First-principles data

Cu2HoSi2 in I4/mmm, no. 139
functional: r2SCAN
formation energy: -0.64 eV/atom